DFT results

DFT-r2SCAN gives Sc5CuIn4 [P4/mmm] (remark: metallic, and in good metals electrons carry most of the heat) a Pugh ratio (K/G) of 1.91, a P-wave velocity VP of 4.69 km/s, a S-wave velocity VS of 2.60 km/s, a mean sound velocity vm of 2.90 km/s, a Debye characteristic temperature of 311 K and a theoretical minimum κL of 0.72 W/m-K.
r²SCAN+rVV10 predicts that Mg2Ga2Se4S [P-3m1] has a Pugh ratio (K/G) of 1.79, a P-wave velocity VP of 4.05 km/s, a S-wave velocity VS of 2.29 km/s, a mean sound velocity vm of 2.55 km/s, a Debye characteristic temperature of 269 K and a theoretical minimum κL of 0.60 W/m-K.
DFT-r2SCAN predicts that Ti2Rh5Al [Pbam] (remark: metallic, and in good metals electrons carry most of the heat) has a Pugh ratio (K/G) of 2.15, a P-wave velocity VP of 6.28 km/s, a S-wave velocity VS of 3.37 km/s, a mean sound velocity vm of 3.76 km/s, a Debye characteristic temperature of 465 K and a theoretical minimum κL of 1.3 W/m-K.
r²SCAN+rVV10 predicts that C14H14CdN6O3S2 [C2/c] has a Pugh ratio (K/G) of 3.08, a P-wave velocity VP of 3.78 km/s, a S-wave velocity VS of 1.80 km/s, a mean sound velocity vm of 2.02 km/s, a Debye characteristic temperature of 272 K and a theoretical minimum κL of 0.84 W/m-K.